Simulation summary

Compound  System  Functional  Result
gaseous As(SiH3)2  name: bis(silyl)arsenic  ωB97M-V//ωB97X-D3(BJ)  As 4p character of the excess-electron orbital in the relaxed anion 84 %; H 1s character of the excess-electron orbital in the relaxed anion 11 %; rms radius of the added electron's orbital at the anion equilibrium geometry 1.9 Å
gaseous AsFCl2  name: dichlorofluoroarsine  ωB97M-V//ωB97X-D3(BJ)  As 4p character of the excess-electron orbital in the relaxed anion 74 %; Cl 3p character of the excess-electron orbital in the relaxed anion 18 %; F 2p character of the excess-electron orbital in the relaxed anion 6 %; rms radius of the added electron's orbital at the anion equilibrium geometry 1.8 Å